Calculated properties

Compound & Symmetry & Case & Method & Remark & Result \\
\hline
ScWN$_3$ & P2$_1$/m & interstitial W & r²SCAN with HSE06 band edges & further charges may be stable & no. of unpaired e⁻ (charge +6) 0.00; no. of unpaired e⁻ (charge +5) 1; no. of unpaired e⁻ (charge +4) 0.00; no. of unpaired e⁻ (charge +3) 1; no. of unpaired e⁻ (charge +2) 0.00 \\
brannerite-type zinc metavanadate & - & substitutional Al impurity at the Zn site, in the growth that favours it most & r²SCAN with HSE06 band edges & further charges may be stable & charge-state +1 formation energy (E$_F$ at the VB maximum) -2.08 eV; charge-state 0 formation energy (E$_F$ at the VB maximum) 1.04 eV \\